Simulation summary

| Formula | Symmetry | Case | Functional | Result |
|---|---|---|---|---|
| C | Fd-3m | Na on C's site, charge -1, spin 1, about C2v symmetry, nucleus: C with 4 C at 1.52 to 1.55 Å, 2.24 Å from the atom with the most spin, mean of 2 alike | DD-PBE0 on HSE06 geometries | isotropic ¹³C hyperfine coupling a 21.2 MHz; axial ¹³C hyperfine coupling b (A∥ = a + 2b) 2.39 MHz; net spin on the atom (in its Voronoi cell) 0.039 electrons |
| 4H-SiC | P63mc | vanadium (V, which isn't a vacancy) on Si's site next to a vacancy of C, 4H polytype, charge 0, spin 1/2, on the hexagonal site of C and the hexagonal site of Si, about Cs symmetry, nucleus: C with 3 Si at 1.86 to 1.89 Å and 1 V at 2.05 Å, 2.05 Å from the atom with the most spin, mean of 2 alike | DFT-HSE06 | isotropic ¹³C hyperfine coupling a -24.1 MHz; axial ¹³C hyperfine coupling b (A∥ = a + 2b) -0.52 MHz; net spin on the atom (in its Voronoi cell) -0.018 electrons; net s spin on the atom (in its PAW sphere) -0.004 electrons; net p spin on the atom (in its PAW sphere) -0.021 electrons |